Calculated properties

Formula; Case; Method; Remark; Result
free-standing (010) slab of polar orthorhombic (Pca21) HfO2 with 6 cation layers; polar axis ∥ c, 2 O removed and 2 NH put in instead at each surface of a 26 Å² cell; one-shot HSE06 on r2SCAN+rVV10 orbitals and geometries; "not checked against measurements; the bare film is only metastable"; energy change from the bare film (per O replaced by NH, taking up NH3 and giving off H2O, negative if favorable) 0.807 eV
gas-phase ligand exchange Pt(CH3)3Cp + SiH3N(CH3)2 → Pt(N(CH3)2)(CH3)2Cp + SiH3CH3; -; ωB97X-D3(BJ); -; "activation entropy at 298 K and 1 bar (from separated reactants, singlet path) -226.5 J/(mol K); zero-point contribution to the activation enthalpy (from separated reactants, singlet path) 7.7 kJ/mol"